Computed values

rutile NiF2 (space group P42/mnm), Cu substituting for Ni, 1 in 8 by r2SCAN+rVV10 → total magnetization of the cell 1 μB, maximum local spin moment 1.738 μB
ordered SnS1.2Se0.8 (space group C2/m, No. 12), 2D slab, 2-layer by HISS → electron affinity χ 5.03 eV
(100) CsNaPtAs2 surface (space group Cmcm, No. 63), film thickness 10.2 Å by HSE06 → electron affinity χ 1.61 eV
In2AlPAs2 (space group P-3m1, No. 164), neutral point defect In(Al), calculated in a cell of 24 atoms by r²SCAN → average DOS within approximately ±0.4 eV of the Fermi level 0.408 states/eV per atom